## low-density a-InGaZnO₄ (ρ = 4.75 g/cm³), In atom (bonded to 5 O; 3.58 Å from the defect) at an O vacancy (charge +2; the missing O was bonded to 1 In, 1 Ga and 1 Zn; nearest metals Zn at 2.3 Å, In at 3.3 Å, Ga at 3.3 Å and In at 3.6 Å)
HSE06 on r2SCAN geometries results
remark: such values missed their lab check, which had only other elements; a learned potential made the glass
quadrupole coupling C_Q of ¹¹⁵In: 134 MHz